DFT results

r2SCAN+rVV10 run on amorphous SiO2 with 4.1 OH per nm², reaction OctSH → C8H17S* + H* (by S-H scission, opening one of the surface's Si-O bonds; OctSH = 1-octanethiol), 2.90 nm² cell (remark: one patch of a glass that a learned potential made; the slab has a lower form) finished: d_TS(H–O) of the bond formed in the reaction = 1.19 angstrom, d_TS(S–Si) of the bond formed in the reaction = 2.33 angstrom, d_TS(S–H) of the bond cleaved in the reaction = 1.63 angstrom, d_TS(O–Si) of the bond cleaved in the reaction = 1.86 angstrom, lower bound on the imaginary frequency of the transition state = 891 cm⁻¹
r2SCAN+rVV10 run on amorphous HfO2 surface with an OH density of 6.7 nm⁻², reaction C3H9OSi* + H* → C3H10OSi at a full inhibitor layer of chlorotrimethylsilane (bound by SiMe3Cl + H* → SiC3H9* + HCl; 2.5 per nm²), 1.19 nm² cell (remark: one patch of a glass that a learned potential made) finished: d_TS(H–O) of the bond formed in the reaction = 1.11 angstrom, d_TS(O–H) of the bond cleaved in the reaction = 1.35 angstrom, d_TS(O–Hf) of the bond cleaved in the reaction = 2.19 angstrom, lower bound on the imaginary frequency of the transition state = 367 cm⁻¹, ΔE_ZPE‡ = -0.09 eV